First-principles data

wurtzite-structure AlN with 27.1% of its cation sites occupied by Sc, unstressed single-domain crystal, disorder represented by a single Al35Sc13N48 quasirandom cell by LDA => d33 20.7 pm/V, d31 -7.6 pm/V, d15 -2.8 pm/V, d33,f with in-plane substrate clamping, along c 11.22 pm/V